DFT results

When a Ga atom (neighbours O at 1.88, 1.91, 1.96, 2.01 and 2.04 Å; nearest metal Ga at 2.86 Å; 4.31 Å from the defect) at an O vacancy (charge +1; the missing O was bonded to 2 Ga and 1 Zn; nearest metals Ga at 1.8 Å, Zn at 1.9 Å, Ga at 2.2 Å, Ga at 2.7 Å and Zn at 3.3 Å) in amorphous gallium zinc oxide with an atomic Ga:Zn ratio of 2:1 is calculated with DFT-r2SCAN (remark: not checked against measurements; a learned potential made the glass; this method's Ga and In couplings were 30 to 70% too small in two measured radicals; the isotropic part lacks core polarization; this form is never the stable one in HSE06), the isotropic average Tr(A)/3 of the ⁶⁹Ga hyperfine tensor is 99.0 MHz, the smallest-magnitude principal value of the ⁶⁹Ga hyperfine tensor is 95.0 MHz, the ⁶⁹Ga hyperfine tensor eigenvalue of second-largest magnitude is 95.0 MHz and the principal value of A(⁶⁹Ga) with the largest magnitude is 105 MHz. We ran r2SCAN with half a core hole on an O atom (neighbours Zn at 2.00 Å (which has 4 O), In at 2.06 Å (4 O), In at 2.18 Å (6 O), In at 2.33 Å (6 O); 3.22 Å from the defect) at an O vacancy (charge 0; the missing O was bonded to 3 In and 1 Zn; nearest metals In at 1.8 Å, Zn at 2.4 Å, In at 2.6 Å, In at 2.7 Å and In at 3.0 Å) in amorphous In-Zn oxide (In:Zn = 5:1) (1 eV broadening, energy scale calibrated to ZnO's measured peak) (remark: such values missed their lab check; a learned potential made the glass; it may ionize in a larger cell) and found that its O K-edge XANES onset energy at σ = 0.25 Mb is 531.10 eV, its O K-edge absorption centroid position in the 528–548 eV window is 538.56 eV, its O K-edge XAS peak position (1st of 4 peaks) is 533.2 eV, its energy of the 2nd of 4 peaks in the O K-edge XANES is 538.9 eV, its energy position of peak 3 of 4 in the O K-edge absorption spectrum is 542.5 eV and its photon energy of the 4th of 4 absorption maxima at the oxygen K edge is 547.3 eV. When the reaction CBr4(g) → CBr3* + Br* (dissociative adsorption; CBr3 goes to the As atom and Br to the Ga atom) at two top atoms that face each other across a trough (bare Ga and bare As) on clean GaAs (110) facet (lateral cell area of 1.35 nm²) is calculated with r2SCAN+rVV10, the length of the newly formed C-As bond in the product is 2.03 angstrom and the length of the newly formed Br-Ga bond in the product is 2.36 angstrom. We ran r2SCAN molecular dynamics on the recoil ejection of GeCl from the surface of chlorine-terminated Si0.5Ge0.5 (100) in the 2×1 reconstruction with singly capped dimer atoms (single trajectory, recoil energy 7.903 eV, whole GeCl group kicked along the outward surface normal, 3 Ge–Si bonds to the surface, group's Ge atom 2.09 Å below the topmost atom, 1.22 nm² cell, 0 K) and found that its ΔE_pot at 163.48 fs is 5.96 eV and its ΔE_pot at 211.18 fs is 6.27 eV. When the Be_Al defect in GaAlSb2 (P-4m2) (ordered alloy, under the most favorable growth conditions for the defect, Δμ_Be = 0 eV and Δμ_Al = -0.48 eV relative to the elemental phases) is calculated with r2SCAN+rVV10 with HSE06 band edges + a hydrogenic model with r2SCAN's band mass (remark: not checked against measurements), the E_f(q = 0, EF = E_VBM) is 0.64 eV. When the etch step (*O)2SiF2 + H2O(g) → (*O)SiF2(OH) + *OH (H2O breaking the Si-O back bond; once the site has reacted with 2 HF) on bare α-quartz SiO2(0001), closed by siloxane bridges (A = 1.44 nm² per surface cell) is calculated with HSE06-D3(BJ)//r2SCAN+rVV10 (remark: not checked against measurements), the initial-state adsorption energy E_ads (negative values indicate binding) is -0.27 eV, the energy of reaction, separated reactants to product is -0.09 eV and the minimum ΔE_rxn over the sites sampled (separated reactants → product) is -0.25 eV. We ran LAK on r2SCAN geometries on an O atom (bonded to 1 In and 2 Ga; 3.93 Å from the defect) at an O vacancy holding one H (charge +1; as H on metal; the missing O was bonded to 1 In and 2 Ga; nearest metals Ga at 1.9 Å, In at 2.2 Å, Ga at 2.4 Å, Ga at 2.9 Å and Ga at 3.5 Å) in amorphous indium gallium oxide with an atomic In:Ga ratio of 1:1 (remark: such values missed their lab check; a learned potential made the glass) and found that its C_Q(¹⁷O) is 5.32 MHz. When a Zn atom (bonded to 3 O; to 4 O without the defect; 1.58 Å from the defect) at an O vacancy (charge 0; the missing O was bonded to 2 Ga and 2 Zn; nearest metals Ga at 1.5 Å, Zn at 1.6 Å, Zn at 2.3 Å, Ga at 2.7 Å and Ga at 3.5 Å) in a-InGaZnO (In:Ga:Zn = 1:3:6) is calculated with DFT-r2SCAN (remark: not checked against measurements; a learned potential made the glass; with the core hole its sign may differ), the initial-state Zn 1s core-level binding energy shift relative to the Zn average in the defect-free film is 0.89 eV and the initial-state Zn 1s core-level binding energy shift relative to the same atom in the defect-free structure is 0.63 eV. We ran ωB97M-V//ωB97X-D3(BJ) on the reactant complex of the gas-phase protolysis Ni(dmap)2 + N2H4 → Ni(NH2NH)(dmap) + Hdmap (singlet; Hdmap: 1-dimethylamino-2-propanol, dmap: 1-dimethylamino-2-propoxide) (remark: not checked against measurements) and found that its enthalpy minus the summed enthalpies of the isolated reactants, all at 298 K is -32.8 kJ mol⁻¹. When platinum ad-atom on a free-standing GaSe sheet one layer thick is calculated with dielectric-dependent range-separated hybrid r2SCAN (remark: the same atoms are lower as another defect; such values missed their lab check), the trap level Et − Ev (2-/-) is 3.36 eV, the trap depth Ec − Et (2-/-) is 0.38 eV and the absolute (-1/-2) transition level (vacuum level = 0) is -3.44 eV. When a nearest-neighbor F_i–Nb_Hf pair in monoclinic HfO2 (charge +1, spin 1/2, about C1 symmetry, nucleus: O with 3 Hf at 2.06 to 2.15 Å and 1 O at 2.23 Å, 2.23 Å from the atom with the most spin) is calculated with r2SCAN on HSE06 geometries, the ¹⁷O quadrupole coupling constant is -2.80 MHz and the Voronoi spin population of the atom is 0.205 electrons. When an intermediate of the gas-phase ligand exchange Ta(CH3)2Br3 + Al(CH3)3 → Ta(CH3)3Br2 + Al(CH3)2Br (singlet, with both the old and the new bonds) is calculated with ωB97X-D3(BJ), the r(Al–Br) for the bond made in the reaction is 2.38 angstrom and the Mayer bond order of the new Al–Br bond made by the reaction is 0.64. When an O vacancy with one H inside, in amorphous InMgO (cation ratio In:Mg = 5:1) (site-averaged) is calculated with HSE06 (relaxed in HSE06) (remark: a learned potential made the glass; not checked against measurements; only 6 of 12 sites gave a value; leaves out levels buried in the valence band, so may be too shallow; some of its traps are shallow in r2SCAN, and may ionise in a larger cell), the filled Kohn-Sham defect level relative to the conduction band minimum, charge -1 is -0.70 eV. When Cl on O's site in amorphous InGaZnO4 (at an O site originally bonded to Zn at 1.96 Å, In at 2.03 Å, In at 2.08 Å) is calculated with DFT-r2SCAN (remark: a learned potential made the glass; not checked against measurements; one site in one model), the Fermi level, counted upwards from the conduction band minimum, at which the ion takes two electrons and parts into a neutral O vacancy and a distant ion (charge +1) is 0.35 eV. When AsH3 adsorbed on hydroxylated wurtzite ZnO(0001), with 5.6 bridging OH per nm² (coverage 0.92 per nm², intact) is calculated with HSE06-D3//r2SCAN+rVV10 (remark: not checked against measurements; the slab has an unscreened polarization field), the binding energy to the surface (negative if bound) is -0.47 eV. We ran RPBE + harmonic transition-state theory on rescaled rev-vdW-DF2 geometries and vibrations on subsurface H migration toward the (100) surface of Rh (15.5 hydrogen atoms per square nanometre adsorbed (9 per cell), the most weakly bound one diffusing from its most stable site between 2.15 and 4.3 Å deep to its most stable site up to 2.15 Å deep, the others staying on the surface, tunnelling not included) (remark: not checked against measurements) and found that its decimal logarithm of the rate constant k in reciprocal seconds at 200 °C is 7.4, its decimal logarithm of the rate constant k in reciprocal seconds at 300 °C is 8.4 and its decimal logarithm of the rate constant k in reciprocal seconds at 400 °C is 9.0. We ran HSE06-D3(BJ)//r2SCAN+rVV10 on the reaction Al(OH)2* + F* + H2O(g) → Al(OH)3* + HF(g) at a top Al atom (originally bonded to 5 F) on α-AlF3(01-12) at the pentacoordinated surface site (A = 1.92 nm² per surface cell) (remark: not checked against measurements) and found that its reaction energy of the ligand's uptake is 0.42 eV. We ran DFT-r2SCAN on a single extra Mg atom in B- and P-containing silicate glass (BPSG) with 3 B and 2 P per 14 Si (charge q = 0, average of all cells) (remark: not checked against measurements; the glass is a bond-switching model; a lower path may be missing) and found that its Em for migration 10 Å away from the lowest-energy site is 2.43 eV. When a nearest-neighbor Mo_In–Ga_In pair in bixbyite In2O3 (charge +1, spin 1, on the In site with 6 O at a mean 2.18 Å and the In site with 6 O at a mean 2.19 Å, about C1 symmetry, nucleus: In with 6 O at 2.12 to 2.25 Å, 3.32 Å from the atom with the most spin) is calculated with DD-PBE0 on HSE06 geometries (remark: the isotropic part lacks core polarization), the A_iso(¹¹⁵In) is 114 MHz and the axial hyperfine parameter b for indium-115 (with A∥ = a + 2b) is 1.92 MHz. When H3O⁺-assisted hydrolytic cleavage of the Ge–O linkage of Ge(OH)3-OSiH3 (a molecular model of SiGe oxide) in water (extra explicit waters: 4, etchant: 1 M, mechanism: associative) is calculated with r2SCAN-D4/SMD//B3LYP-D4 (remark: this method missed its lab check; in ωB97M-V/SMD it lies below a neighboring minimum, so is no barrier from that side; probably too high, as the hydronium must stay beside the bond), the Gibbs energy ΔG of transition state 3 (hydrogen transfer step) with respect to infinitely separated reactants at 25 °C is 38.1 kJ mol⁻¹ and the G_rel of the 4th TS (Ge–O bond-breaking step, 25 °C, separated reactants as reference) is 45.6 kJ mol⁻¹. When a nearest-neighbor F_i–La_Zr pair in monoclinic ZrO2 (q = -2) is calculated with DFT-r2SCAN, the O Bader charge averaged over 2 atoms located 3.0 Å from the center of the defect is -1.33 e, the Bader charge on a single O atom at 3.1 Å from the defect centre is -1.36 e, the Bader charge on a single Zr atom at 3.2 Å from the defect centre is 2.67 e, the Bader charge on a single O atom at 3.3 Å from the defect centre is -1.34 e, the Bader charge on a single O atom at 3.4 Å from the defect centre is -1.34 e and the O Bader charge averaged over 2 atoms located 3.6 Å from the center of the defect is -1.35 e. We ran RPBE-D3//r2SCAN+rVV10 on HfCp(NMe2)3 adsorbed on bare InP(110) (coverage 0.68 per nm², intact) (remark: the same calculation in r2SCAN+rVV10 missed its lab check) and found that its binding energy to the surface (negative if bound) is -1.08 eV. We ran HSE06 on r2SCAN geometries on an O atom (bonded to 1 In, 1 Ga and 2 Zn; 3.48 Å from the defect) at interstitial H (charge -1; as a hydroxyl; nearest metals Zn at 2.5 Å, Zn at 2.5 Å, Zn at 2.7 Å, Ga at 2.8 Å and In at 3.1 Å) in amorphous In-Ga-Zn oxide (In:Ga:Zn = 1:1:2) (remark: such values missed their lab check; a learned potential made the glass; it may ionize in a larger cell; metals trap two of the electrons, and in HSE06 such forms are almost never as stable as charge +1; includes a lasting rearrangement of the glass) and found that its C_Q(¹⁷O) is 3.64 MHz. We ran DFT-r2SCAN on substitutional Ni on Si sites at the (114)[1-10] symmetric tilt grain boundary of C11b-WSi2 (1 solute atom per 0.82 nm²) (remark: not checked against measurements; the fracture surfaces are metastable) and found that its Rice-Wang change in work of separation per solute atom, solute at its most stable site on either fracture surface (negative if embrittling) is 1.38 eV, its ΔW_sep (solute at its lowest-energy fracture-surface site) is 0.27 J/m2 and its solute segregation energy to the free surface of WSi2, substitutional bulk reference, most favourable site on either fracture surface (negative favours segregation) is -0.59 eV. When a single Fe adatom at a type-A step edge (square microfacet) of Ag(111) is calculated with transition-state theory on RPBE with r2SCAN+rVV10's prefactor (remark: the same calculation in r2SCAN+rVV10 missed its lab check on barriers), the single-path rate of adatom descent at the step via the hopping mechanism at 25 °C is 73000 s⁻¹, the single-path rate of adatom descent at the step via the hopping mechanism at 100 °C is 2.4e+06 s⁻¹, the single-path rate of adatom descent at the step via the hopping mechanism at 250 °C is 1.3e+08 s⁻¹ and the single-path rate of adatom descent at the step via the hopping mechanism at 400 °C is 1.2e+09 s⁻¹. We ran DFT-r2SCAN on Ga transport along the Σ11 (113)/[1-10] symmetric tilt grain boundary in face-centred cubic Ir (remark: this method missed its lab check) and found that its energy difference between substitutional Ga and the most stable state of Ga there is 0.00 eV and its relative energy of the substitutional Ga–vacancy pair on Ir sites, referenced to the most stable Ga state there is 1.19 eV. When OH⁻-induced splitting of SiF3-OSi(OH)3 (SiO2 model cluster) at its Si–O bond under aqueous conditions (extra explicit waters: 2, etchant: 1 M, mechanism: associative) is calculated with ωB97M-V/SMD//B3LYP-D4 (remark: this method missed its lab check), the ΔG(separated reactants → reactant complex) at 25 °C is -33.6 kJ mol⁻¹, the G_rel of the Si–O bond-forming, H-transfer transition state TS1 (25 °C, zero at separated reactants) is -23.0 kJ mol⁻¹, the relative free energy ΔG of the adduct IM1 at 25 °C (separated reactants taken as zero) is -100.2 kJ mol⁻¹, the Gibbs energy ΔG of the 2nd intermediate (addition complex) relative to the infinitely separated reactants at 25 °C is -64.5 kJ mol⁻¹, the Gibbs energy ΔG at 25 °C of the third TS referenced to the separated reactants (Si–O bond rupture accompanied by 2 hydrogen transfers) is -26.4 kJ mol⁻¹ and the product-complex free energy at 25 °C, referenced to the free reactants is -93.7 kJ mol⁻¹. When the In_Ti defect in RuTi (Pm-3m) (element-rich limits at μi = μi(pure element) or where a vacancy formation energy reaches zero, other compounds neglected) is calculated with RPBE on r2SCAN geometries (remark: not checked against measurements), the heat of solution of bulk indium at the Ru-rich limit is -0.10 eV and the heat of solution of bulk indium at the Ti-rich limit is 1.38 eV. We ran r2SCAN+rVV10 on the reaction NH3(g) + H* → NH2* + H2(g) (exchange with a surface group; the two bonds swap partners) at a surface Si atom on H-covered 3C-SiC(001)-2×1 (1.52 nm² cell) (remark: not checked against measurements) and found that its binding energy before reaction (negative if bound) is -0.23 eV, its overall reaction energy, from separated reactants to separated products is -0.34 eV, its ΔE_rxn from the separated reactants to the adsorbed products, prior to desorption is -0.38 eV and its E_des (product) is 0.04 eV. We ran r2SCAN on HSE06 geometries on a nearest-neighbor Ti_Hf–Sc_Hf pair in HfZrO4 (Pc) (polar orthorhombic phase, Hf and Zr in alternate (001) planes, charge 0, spin 1/2, about C1 symmetry, nucleus: Zr with 7 O at 2.02 to 2.29 Å, 2.28 Å from the atom with the most spin) (remark: hardly checked against measurements for such a metal; a lower, rearranged state exists; the isotropic part lacks core polarization; in a test radical the isotropic part was over 25% off the all-electron value) and found that its Zr-91 spin-dipolar hyperfine constant A_dip (A∥ = A_iso + 2A_dip) is -0.43 MHz. When Si_2O≡Si dangling bond near the Si(001)/HfSiO4 interface (0.7 Å into the Si from interface 1, the upper (001) face of Si against HfSiO4, total charge 0, reaction: Si-H + HF → Si-F + H2) is calculated with RPBE + transition-state theory with a kT/h prefactor (remark: one path at one site in one model; not checked against measurements), the base-10 logarithm of the zero-point-corrected forward rate in s⁻¹ at 125 °C is 9.3, the base-10 logarithm of the zero-point-corrected forward rate in s⁻¹ at 400 °C is 11.0, the log10 of the ZPE-corrected reverse rate constant in s⁻¹ at 125 °C is -5.4 and the log10 of the ZPE-corrected reverse rate constant in s⁻¹ at 400 °C is 2.3. We ran rev-vdW-DF2 on the Ti(C5H4-tBu)2Cl2 molecular crystal (molecular P212121 phase with a 4-formula-unit primitive cell) (remark: this method missed its lab check on differences between like compounds; probably too high, as the crystal has no thermal expansion or disorder) and found that its molar entropy of sublimation at T = 298 K and p = 1 bar is 220 J/(mol K).